Simulation summary

With transition-state theory on r²SCAN+rVV10, we obtain for the reaction Ru(tmm)(CO)3 → Ru(tmm)(CO)2* + CO* (Ru(tmm)(CO)3 = tricarbonyl(trimethylenemethane)ruthenium) at a full inhibitor layer of butanethiol (bound by BuSH → C4H9* + S* + ½ H2; 2.7 per nm²) on bare W(110) (1.48 nm² cell, gas at 10 Pa) (remark: not checked against measurements; the inhibitors move aside, over an unknown barrier; the product can fall back, so it assumes a further step that takes 1 s; with estimated vibrations) a log10 of the net rate per site in s⁻¹, ignoring competing reactions (150 °C) of -2.7, a log10 of the net rate per site in s⁻¹, ignoring competing reactions (250 °C) of -5.4 and a log10 of the net rate per site in s⁻¹, ignoring competing reactions (350 °C) of -7.2. With optB88-vdW//rev-vdW-DF2, we obtain for the decomposition of *CCN to *CN and *C over IrSi(011) with Si termination (axis convention b < a < c) (remark: the same calculation in rev-vdW-DF2 missed its lab check) an activation barrier from the adsorbed reactant of 1.61 eV.